First-principles data

compound  space group  theory  remark  conduction-band effective mass [m₀]
Ti$_{2}$Ag$_{5}$F$_{13}$  C2/m  RPBE  doubtful  3.01
VTaO$_{5}$  P2/m  PBEsol+U  doubtful: the gap is so narrow that the bands may be inverted  0.79